DFT results

- Ag1 As1 O6 Te1 in P-31c: r2SCAN shifted to the HSE06 gap refractive index in the long-wavelength limit 1.95, electronic dielectric constant 3.80, refractive index n (λ = 589 nm) 2.01, long-wavelength refractive-index anisotropy 0.059, birefringence value (Δn) at λ = 589 nm 0.066, lowest photon energy with direct absorption coefficient α<sub>dir</sub> ≥ 1 μm⁻¹ 2.77 eV
- Ca<sub>3</sub>(AsO<sub>4</sub>)<sub>2</sub> (calcium arsenate) in R-3m: r2SCAN shifted to the HSE06 gap refractive index in the long-wavelength limit 1.78, electronic dielectric constant 3.16, refractive index n (λ = 589 nm) 1.80, long-wavelength refractive-index anisotropy 0.015, birefringence value (Δn) at λ = 589 nm 0.014, Abbe value 55
- Ag2 Cu1 S4 Ta1 in Pmn2<sub>1</sub>: r2SCAN shifted to the HSE06 gap refractive index in the long-wavelength limit 2.77, electronic dielectric constant 7.67, refractive index n (λ = 589 nm) 3.20, long-wavelength refractive-index anisotropy 0.128, birefringence value (Δn) at λ = 589 nm 0.242, lowest photon energy with direct absorption coefficient α<sub>dir</sub> ≥ 1 μm⁻¹ 2.54 eV
- Cu1 F6 Pb1 in P-1: r2SCAN shifted to the HSE06 gap refractive index in the long-wavelength limit 1.72, electronic dielectric constant 2.98, refractive index n (λ = 589 nm) 1.82, long-wavelength refractive-index anisotropy 0.236, birefringence value (Δn) at λ = 589 nm 0.376, Abbe value 6.2
- Ca3 S1 Se2 in P-3m1: r2SCAN+rVV10 shifted to the HSE06 gap refractive index in the long-wavelength limit 2.21, electronic dielectric constant 4.87, refractive index n (λ = 589 nm) 2.30, long-wavelength refractive-index anisotropy 0.001, birefringence value (Δn) at λ = 589 nm 0.001, Abbe value 17
- Cu1 O9 S3 in Cc: r2SCAN shifted to the HSE06 gap refractive index in the long-wavelength limit 1.66, electronic dielectric constant 2.76, refractive index n (λ = 589 nm) 1.69, long-wavelength refractive-index anisotropy 0.114, birefringence value (Δn) at λ = 589 nm 0.123, Abbe value 30
- RbVS2 in C2/c: r2SCAN+rVV10 shifted to the HSE06 gap refractive index in the long-wavelength limit 2.31, electronic dielectric constant 5.32, refractive index n (λ = 589 nm) 3.44, long-wavelength refractive-index anisotropy 0.799, birefringence value (Δn) at λ = 589 nm 2.939, lowest photon energy with direct absorption coefficient α<sub>dir</sub> ≥ 1 μm⁻¹ 2.02 eV
- Cl6 In1 Na1 Pb1 in P-31c: r2SCAN shifted to the HSE06 gap+SOC refractive index in the long-wavelength limit 1.90, electronic dielectric constant 3.59, refractive index n (λ = 589 nm) 1.96, long-wavelength refractive-index anisotropy 0.014, birefringence value (Δn) at λ = 589 nm 0.016, Abbe value 19
- Tb5V2O12 in P-1: r2SCAN+U shifted to the HSE06 gap refractive index in the long-wavelength limit 2.27, electronic dielectric constant 5.15, refractive index n (λ = 589 nm) 1.95, long-wavelength refractive-index anisotropy 0.408, birefringence value (Δn) at λ = 589 nm 1.346, lowest photon energy with direct absorption coefficient α<sub>dir</sub> ≥ 1 μm⁻¹ 1.74 eV
- Br5 Li1 Rb2 Sr1 in Cmc2<sub>1</sub>: r2SCAN+rVV10 shifted to the HSE06 gap refractive index in the long-wavelength limit 1.69, electronic dielectric constant 2.86, refractive index n (λ = 589 nm) 1.72, long-wavelength refractive-index anisotropy 0.014, birefringence value (Δn) at λ = 589 nm 0.014, Abbe value 38
- Ag1 Ba1 F7 Mg1 in P2<sub>1</sub>/c: r2SCAN shifted to the HSE06 gap refractive index in the long-wavelength limit 1.71, electronic dielectric constant 2.94, refractive index n (λ = 589 nm) 1.79, long-wavelength refractive-index anisotropy 0.043, birefringence value (Δn) at λ = 589 nm 0.065, Abbe value 9.5
- B2 Bi2 O7 Sr1 in P6<sub>3</sub>/m: r2SCAN shifted to the HSE06 gap+SOC refractive index in the long-wavelength limit 2.17, electronic dielectric constant 4.70, refractive index n (λ = 589 nm) 2.27, long-wavelength refractive-index anisotropy 0.083, birefringence value (Δn) at λ = 589 nm 0.105, Abbe value 14
- C20H10N4O4 in Cmce: r2SCAN+rVV10 shifted to the HSE06 gap refractive index in the long-wavelength limit 1.86, electronic dielectric constant 3.45, refractive index n (λ = 589 nm) 1.92, long-wavelength refractive-index anisotropy 0.372, birefringence value (Δn) at λ = 589 nm 0.423, lowest photon energy with direct absorption coefficient α<sub>dir</sub> ≥ 1 μm⁻¹ 3.41 eV
- Mn1 O11 P4 in P2<sub>1</sub>/c: r2SCAN+U shifted to the HSE06 gap refractive index in the long-wavelength limit 1.55, electronic dielectric constant 2.41, refractive index n (λ = 589 nm) 1.57, long-wavelength refractive-index anisotropy 0.025, birefringence value (Δn) at λ = 589 nm 0.026, Abbe value 73
- K1 O7 Si2 U1 in P4/mbm: r2SCAN+U shifted to the HSE06 gap refractive index in the long-wavelength limit 1.69, electronic dielectric constant 2.84, refractive index n (λ = 589 nm) 1.71, long-wavelength refractive-index anisotropy 0.072, birefringence value (Δn) at λ = 589 nm 0.077, Abbe value 38
- Cs2 Hf1 Te3 in Cmcm: r2SCAN+rVV10 shifted to the HSE06 gap refractive index in the long-wavelength limit 2.42, electronic dielectric constant 5.87, refractive index n (λ = 589 nm) 2.41, long-wavelength refractive-index anisotropy 0.399, birefringence value (Δn) at λ = 589 nm 0.334, lowest photon energy with direct absorption coefficient α<sub>dir</sub> ≥ 1 μm⁻¹ 1.59 eV
- Na2MgGaF7 in Imma: r2SCAN shifted to the HSE06 gap refractive index in the long-wavelength limit 1.37, electronic dielectric constant 1.88, refractive index n (λ = 589 nm) 1.38, long-wavelength refractive-index anisotropy 0.005, birefringence value (Δn) at λ = 589 nm 0.005, Abbe value 110
- Mn11 O16 Zn1 in C222: r2SCAN+U shifted to the HSE06 gap refractive index in the long-wavelength limit 2.15, electronic dielectric constant 4.63, refractive index n (λ = 589 nm) 2.26, long-wavelength refractive-index anisotropy 0.313, birefringence value (Δn) at λ = 589 nm 0.347, Abbe value 12
- Al2 Te5 in I4/m: r2SCAN+rVV10 shifted to the HSE06 gap refractive index in the long-wavelength limit 3.40, electronic dielectric constant 11.6, refractive index n (λ = 589 nm) 4.94, long-wavelength refractive-index anisotropy 0.877, birefringence value (Δn) at λ = 589 nm 2.504, lowest photon energy with direct absorption coefficient α<sub>dir</sub> ≥ 1 μm⁻¹ 2.01 eV
- As1 Ga1 Mg1 in C2: r2SCAN shifted to the HSE06 gap refractive index in the long-wavelength limit 3.93, electronic dielectric constant 15.5, refractive index n (λ = 589 nm) 4.01, long-wavelength refractive-index anisotropy 0.933, birefringence value (Δn) at λ = 589 nm 2.501, lowest photon energy with direct absorption coefficient α<sub>dir</sub> ≥ 1 μm⁻¹ 0.69 eV
- CrSbSe<sub>3</sub> (chromium antimony triselenide) in Pnma: r2SCAN+rVV10 shifted to the HSE06 gap refractive index in the long-wavelength limit 3.55, electronic dielectric constant 12.6, refractive index n (λ = 589 nm) 4.57, long-wavelength refractive-index anisotropy 0.173, birefringence value (Δn) at λ = 589 nm 0.232, lowest photon energy with direct absorption coefficient α<sub>dir</sub> ≥ 1 μm⁻¹ 1.64 eV
- CsSbF<sub>4</sub> (cesium tetrafluoroantimonate(III)) in Pbam: r2SCAN shifted to the HSE06 gap refractive index in the long-wavelength limit 1.61, electronic dielectric constant 2.60, refractive index n (λ = 589 nm) 1.63, long-wavelength refractive-index anisotropy 0.043, birefringence value (Δn) at λ = 589 nm 0.048, Abbe value 38
- C<sub>10</sub>H<sub>4</sub>Cl<sub>6</sub>N<sub>2</sub> in C2/c: r2SCAN+rVV10 shifted to the HSE06 gap refractive index in the long-wavelength limit 1.84, electronic dielectric constant 3.39, refractive index n (λ = 589 nm) 1.89, long-wavelength refractive-index anisotropy 0.299, birefringence value (Δn) at λ = 589 nm 0.351, Abbe value 22
- Cr2 Cu5 O18 P4 in C2: r2SCAN+U shifted to the HSE06 gap refractive index in the long-wavelength limit 1.90, electronic dielectric constant 3.60, refractive index n (λ = 589 nm) 1.97, long-wavelength refractive-index anisotropy 0.129, birefringence value (Δn) at λ = 589 nm 0.157, Abbe value 13
- Br1 Li3 S3 Te1 in R3m: r2SCAN shifted to the HSE06 gap refractive index in the long-wavelength limit 2.09, electronic dielectric constant 4.38, refractive index n (λ = 589 nm) 2.20, long-wavelength refractive-index anisotropy 0.172, birefringence value (Δn) at λ = 589 nm 0.200, Abbe value 13
- Cl1 Ga3 Ge3 Na4 O12 in P-43n: r2SCAN shifted to the HSE06 gap refractive index in the long-wavelength limit 1.56, electronic dielectric constant 2.44, refractive index n (λ = 589 nm) 1.58, Abbe value 47, lowest photon energy with direct absorption coefficient α<sub>dir</sub> ≥ 1 μm⁻¹ 5.69 eV, calculated onset–gap separation (E<sub>onset</sub> − E<sub>gap</sub>) 0.23 eV
- Cl8 K2 Pb1 Pu1 in Pmmm: r2SCAN+rVV10 shifted to the HSE06 gap refractive index in the long-wavelength limit 1.96, electronic dielectric constant 3.83, refractive index n (λ = 589 nm) 2.11, long-wavelength refractive-index anisotropy 0.076, birefringence value (Δn) at λ = 589 nm 0.068, lowest photon energy with direct absorption coefficient α<sub>dir</sub> ≥ 1 μm⁻¹ 1.62 eV
- Au1 Br3 K4 in Cmmm: r2SCAN+rVV10 shifted to the HSE06 gap refractive index in the long-wavelength limit 1.77, electronic dielectric constant 3.13, refractive index n (λ = 589 nm) 1.83, long-wavelength refractive-index anisotropy 0.016, birefringence value (Δn) at λ = 589 nm 0.030, Abbe value 16
- Br8 Ge2 Pu1 Tl1 in P-1: r2SCAN+rVV10 shifted to the HSE06 gap refractive index in the long-wavelength limit 2.01, electronic dielectric constant 4.05, refractive index n (λ = 589 nm) 2.08, long-wavelength refractive-index anisotropy 0.101, birefringence value (Δn) at λ = 589 nm 0.121, Abbe value 21
- Gd4 O9 Sr3 in R3: r2SCAN shifted to the HSE06 gap refractive index in the long-wavelength limit 1.90, electronic dielectric constant 3.62, refractive index n (λ = 589 nm) 1.94, long-wavelength refractive-index anisotropy 0.005, birefringence value (Δn) at λ = 589 nm 0.007, Abbe value 38
- C2H6FeO6 in P21/c: r2SCAN+U+rVV10 shifted to the HSE06 gap refractive index in the long-wavelength limit 1.58, electronic dielectric constant 2.50, refractive index n (λ = 589 nm) 1.60, long-wavelength refractive-index anisotropy 0.089, birefringence value (Δn) at λ = 589 nm 0.097, Abbe value 44
- Cs1 O6 Pu1 W1 in Imma: r2SCAN shifted to the HSE06 gap refractive index in the long-wavelength limit 2.20, electronic dielectric constant 4.83, refractive index n (λ = 589 nm) 2.34, long-wavelength refractive-index anisotropy 0.134, birefringence value (Δn) at λ = 589 nm 0.219, lowest photon energy with direct absorption coefficient α<sub>dir</sub> ≥ 1 μm⁻¹ 2.55 eV